First-principles data

[r2SCAN+rVV10//rev-vdW-DF2] SiHI2 on CoSi2(111) with Si termination and an Co precoverage of 5.4 per nm², periodic surface cell of 1.12 square nanometres (remark: the same calculation in rev-vdW-DF2 missed its lab check on clean surfaces; may include the slab's own magnetism): formation energy referenced to gas-phase HI, SiH4 and H2 = -4.67 eV
[optB88-vdW//rev-vdW-DF2] nitrogen adatom on Si-terminated NbSi2(10-12) bearing 3.9 preadsorbed Si atoms per square nanometre, periodic surface cell of 1.53 square nanometres (remark: the same calculation in rev-vdW-DF2 missed its lab check on clean surfaces; the surface itself rearranges; the search may have missed a lower arrangement of the layer): reaction energy of formation from gaseous NH3 and gaseous H2 = -0.37 eV, adsorption energy penalty vs. the clean surface (positive = weaker binding) = 0.16 eV
[RPBE//rev-vdW-DF2] cyclo[CH2CH2CHCHCH2CHCHCH] adsorbed on Pt(111) (remark: the same calculation in rev-vdW-DF2 missed its lab check): reaction energy of formation from gaseous CH4 and gaseous H2 = 9.32 eV
[DD-PBE0] interstitial O in amorphous In-Ga-Zn oxide (In:Ga:Zn = 1:1:2), at a site where it rests at charge 0 as a peroxide ion, with O bonded to Zn at 1.97 Å, In at 2.17 Å, and O bonded to Zn at 2.06 Å, Zn at 2.06 Å, Zn at 2.41 Å, Fermi level at the conduction band minimum, against ½O2 (remark: a learned potential made the glass; not checked against measurements, and a related check on crystals missed; a single hole may be bound too weakly; one site in one model): formation energy at charge -1 = 0.13 eV
[HISS] H_i near the a-HfO2/a-Al2O3 interface, d = 1.0 Å into a-Al2O3 from interface 1, configuration 1 O at q = +1 and 1 Al + 1 Hf at q = -1, EF − EV(a-HfO2) = 0, H2-molecule chemical potential (remark: one site in one model; the H stays a proton, with its electrons on the stack's own atoms; not checked against measurements): formation energy of the defect with charge q = 0 = 1.96 eV
[rev-vdW-DF2] CCHCHCHCCC adsorbed on Al/Ru-terminated RuAl(110) (remark: this method missed its lab check): reaction energy of formation from gaseous CH4 and gaseous H2 = 8.13 eV
[rev-vdW-DF2] Hf(NH3)Cp2Cl2 adsorbed on Hf/N-terminated HfN(100) (remark: this method missed its lab check; some starts fell apart, so it may be short-lived): formation energy relative to Hf(s), CH4(g), HCl(g), NH3(g) and H2(g) = 4.86 eV
[rev-vdW-DF2] Hf(MeCp)2 adsorbed on Si-terminated HfSi(210) (axes b < c < a) (remark: this method missed its lab check): formation energy, ΔE_form, using solid Hf, CH4 gas and H2 gas as references = 9.80 eV
[HISS] interstitial O near the interface of amorphous HfO2 on monolayer WS2, 0.1 Å into the monolayer WS2 from interface 1, bonded to 1 S at charge 0, bonded to 1 H + 1 Hf at charge -2, Fermi level at the VBM of monolayer WS2, against O2 molecules (remark: one site in one model; its depth differs with its charge; not checked against measurements): formation energy of the defect with charge q = -1 = 1.61 eV
[HSE06] H_i near the a-La2O3/a-SiO2 interface, 2.8 Å from interface 1 inside amorphous La2O3, coordinated by 1 La + 1 O in the +1 charge state and by 4 La in the -1 state, Fermi level at the a-La2O3 valence-band maximum, isolated H2 molecule as reference (remark: one site in one model; not converged with the cell's size; its depth differs with its charge; not checked against measurements): formation energy of the defect with charge q = -1 = 3.31 eV
[RPBE//rev-vdW-DF2] WO* on Si-terminated tetragonal WSi2(112) precovered with 16.9 Si*/nm², periodic surface cell of 1.24 square nanometres (remark: the same calculation in rev-vdW-DF2 missed its lab check on clean surfaces; the surface itself rearranges; the layer rearranges into a lower form than its reference): formation energy, ΔE_form, using solid W, H2O gas and H2 gas as references = 0.25 eV, adsorption energy penalty vs. the clean surface (positive = weaker binding) = 0.70 eV
[optB88-vdW//rev-vdW-DF2] Ti(CH3) on the Si/Ti-terminated (0001) surface of Ti5Si3 (remark: the same calculation in rev-vdW-DF2 missed its lab check; the program warned about an electronic state): formation energy, ΔE_form, using solid Ti, CH4 gas and H2 gas as references = -0.17 eV
[rev-vdW-DF2] SiHCl2 on Mo3Si(110) with Si termination and an I precoverage of 5.9 per nm², periodic surface cell of 1.35 square nanometres (remark: this method missed its lab check on clean surfaces; an adsorbed state may be short-lived): formation energy referenced to gas-phase HCl, SiH4 and H2 = -0.92 eV, adsorption energy penalty vs. the clean surface (positive = weaker binding) = 1.93 eV
[optB88-vdW//rev-vdW-DF2] Ir(cyclo[C(CH2CH2)CHCHCHCH])(1,3-C6H8)/Ir(100), chd: 1,3-cyclohexadiene (remark: the same calculation in rev-vdW-DF2 missed its lab check; an adsorbate's ring lies on the surface, and has nearly left its metal; some starts fell apart, so it may be short-lived): formation energy, ΔE_form, using solid Ir, CH4 gas and H2 gas as references = 9.19 eV
[HSE06 (relaxed in HSE06)] amorphous gallium zinc oxide (1:1 Ga:Zn) with one O replaced by F, site-averaged, Fermi level at the conduction band minimum (n-type limit), ½F2 and ½O2 references (remark: a learned potential made the glass; not checked against measurements): formation energy at charge +1 = -0.01 eV
[HSE06] O_i near the a-Al2O3/a-In3GaZn2O8 interface, 6.2 Å into the amorphous In3GaZn2O8 from interface 2, bonded to 1 In + 2 O at charge +2, bonded to 2 In + 1 Zn at charge -2, Fermi level at the VBM of amorphous In3GaZn2O8, against O2 molecules (remark: one site in one model; not checked against measurements): formation energy of the defect with charge q = +1 = -0.44 eV, formation energy of the defect with charge q = 0 = 0.59 eV
[HISS] O interstitial in amorphous In-Zn-O (In:Zn = 1:1), at a site where it rests at charge 0 as a peroxide ion, with O bonded to Zn at 1.99 Å, In at 2.13 Å, Zn at 2.46 Å, and O bonded to Zn at 1.94 Å, In at 2.42 Å, Fermi level at the conduction band minimum, against ½O2 (remark: a learned potential made the glass; not checked against measurements, and a related check on crystals missed; one site in one model): formation energy at charge 0 = 0.94 eV
[r2SCAN+rVV10//rev-vdW-DF2] CF2C(O)CHC(CF)O adsorbed on Al/Cu-terminated η2-CuAl(001) (axes b < c < a) (remark: the same calculation in rev-vdW-DF2 missed its lab check): formation energy referenced to gas-phase H2O, CH4, HF and H2 = 8.15 eV
[HSE06] V_In near the HfO2/In-terminated InAs(001) interface, 6.7 Å into the InAs from interface 2, the lower cation-terminated (001) face of InAs against HfO2, at a site bonded to 4 As, Fermi level at the VBM of InAs, against tetragonal In (remark: one site in one model; the defect moves or rebonds away from this site; a hybrid's energy for a metal is a doubtful reference; not checked against measurements): formation energy of the defect with charge q = +3 = 2.25 eV, formation energy of the defect with charge q = +2 = 2.82 eV, formation energy of the defect with charge q = +1 = 2.50 eV, formation energy of the defect with charge q = 0 = 3.32 eV
[HSE06] Al substituting for Ga near the pseudomorphic Al0.25Ga0.75N/GaN(0001) interface, 1.6 Å into the GaN from interface 2, the N face, (000-1), of GaN against Al0.25Ga0.75N, at a site bonded to 4 N, Fermi level at the VBM of GaN, against fcc Al and α-Ga (remark: one site in one model; a hybrid's energy for a metal is a doubtful reference; not checked against measurements): formation energy of the defect with charge q = 0 = -1.86 eV
[optB88-vdW//rev-vdW-DF2] Al(CH3)F/NiAl(100) (Al-terminated) (remark: the same calculation in rev-vdW-DF2 missed its lab check): ΔEf [Al(s), CH4(g), HF(g), H2(g) reference] = -2.55 eV
[HSE06] O-vacancy defect in a-InGaZnO4 cooled at 3 K ps⁻¹, mean over 3 sites with 1 In + 1 Ga + 1 Zn around the O site, Fermi level at the conduction band minimum, against ½O2 (remark: a learned potential made the glass; not checked against measurements): formation energy at charge +2 = 4.08 eV
[optB88-vdW//rev-vdW-DF2] Rh(C2H4)2 adsorbate on the RhAl(110) slab with mixed Al–Rh termination and a pre-existing Al adlayer of 11.9 atoms/nm², periodic surface cell of 1.01 square nanometres (remark: the same calculation in rev-vdW-DF2 missed its lab check on clean surfaces): formation energy, ΔE_form, using solid Rh, CH4 gas and H2 gas as references = 2.10 eV, adsorption energy penalty vs. the clean surface (positive = weaker binding) = -1.02 eV
[r2SCAN+rVV10//rev-vdW-DF2] atomic O adsorbed on Si/Ti-terminated C54-TiSi2(131) (axes a < b < c) (remark: the same calculation in rev-vdW-DF2 missed its lab check): reaction energy of formation from gaseous H2O and gaseous H2 = -1.99 eV
[r2SCAN] near-interface O vacancy in Al2SiO5/GaN(0001), 4.0 Å into the amorphous Al2SiO5 from interface 1, the Ga face, (0001), of GaN against Al2SiO5, at a site bonded to 2 Al + 1 Si, Fermi level at the VBM of GaN, against O2 molecules (remark: one site in one model; a nearby site is lower; a lower state of another sort isn't counted; includes a wider rearrangement of the stack; not checked against measurements): formation energy of the defect with charge q = +1 = 4.59 eV
[r2SCAN+rVV10//rev-vdW-DF2] adsorbed AlH3F on the Al-terminated ZrAl3(110) slab in the D0₂₃ structure (remark: the same calculation in rev-vdW-DF2 missed its lab check): formation energy, ΔE_form, using solid Al, HF gas and H2 gas as references = -2.65 eV
[r2SCAN] near-interface interstitial O atom in the Al2O3-on-Al0.25Ga0.75N(0001) stack, 0.5 Å into the Al0.25Ga0.75N from interface 1, the Ga face, (0001), of Al0.25Ga0.75N against Al2O3, bonded to 1 Al + 3 Ga at charge +2, bonded to 1 Al + 2 Ga at charge -2, Fermi level at the VBM of Al0.25Ga0.75N, against O2 molecules (remark: one site in one model; includes a wider rearrangement of the stack; the defect moves or rebonds away from this site; not checked against measurements): formation energy of the defect with charge q = +2 = -0.59 eV, formation energy of the defect with charge q = +1 = -0.16 eV
[r2SCAN] Cu on In's site near the interface of amorphous HfO2 on amorphous In3GaZn2O8, 0.6 Å into the amorphous In3GaZn2O8 from interface 2, at a site bonded to 6 O, Fermi level at the VBM of amorphous In3GaZn2O8, against fcc Cu and tetragonal In (remark: one site in one model; includes a wider rearrangement of the stack; not checked against measurements): formation energy of the defect with charge q = +1 = 4.23 eV
[r2SCAN+rVV10//rev-vdW-DF2] Mo(HCl)(NH2)Cl4 adsorbed on Mo/N-terminated β-Mo2N(001) (remark: the same calculation in rev-vdW-DF2 missed its lab check; may include the slab's own magnetism; some starts fell apart, so it may be short-lived): ΔEf [Mo(s), HCl(g), NH3(g), H2(g) reference] = -6.59 eV
[HSE06] interstitial H near the interface of SiO2 on the polar faces of Al0.25Ga0.75N, 1.5 Å into the amorphous SiO2 from interface 1, the metal face, (0001), of Al0.25Ga0.75N against SiO2, bonded to 1 N at charge +1, bonded to 1 Al at charge -1, Fermi level at the VBM of Al0.25Ga0.75N, against H2 molecules (remark: one site in one model; not checked against measurements): formation energy of the defect with charge q = -1 = 3.11 eV
[optB88-vdW//rev-vdW-DF2] SiBrCl2 adsorbate on the Si-terminated (021) surface of ZrSi2 (axis setting c < a < b) (remark: the same calculation in rev-vdW-DF2 missed its lab check): formation energy referenced to gas-phase HCl, SiH4, HBr and H2 = -3.65 eV
[r2SCAN+rVV10//rev-vdW-DF2] Rh(CH2CHCH2)2(CH2CHCH) adsorbed on Rh(100) (remark: the same calculation in rev-vdW-DF2 missed its lab check; a bond is so stretched that an adsorbate may be little more than its pieces; some starts fell apart, so it may be short-lived): formation energy, ΔE_form, using solid Rh, CH4 gas and H2 gas as references = 6.58 eV